First-principles data

formula & space group & system & method & remark & result \\
\hline
cubic AgCu₂Ni & F4̄3m & - & PBE & - & volume per atom 13.2 Å^3/atom \\
hexagonal ordered W₀.₅Mo₀.₅S₂ & P6̄m2 & +2% strain applied along the [11̄00] axis & PBE+D3(BJ) & without LO-TO splitting & highest-frequency Γ mode without LO–TO splitting 464 cm^-1 \\